Computed values

When orthorhombic ZnRuLaSr2BaO8 in Amm2, #38 is calculated with HSE06 (remark: doubtful: the cell and its end members may not have kept one structure), the alloy formation enthalpy from the Amm2 parent compounds Sr3LaRuZnO8 and Ba3LaRuZnO8 is 3.568 meV/atom.